Calculated properties

When AuCd-type MoPt is calculated with revTPSS, the atomic volume is 14.9 Å3/atom.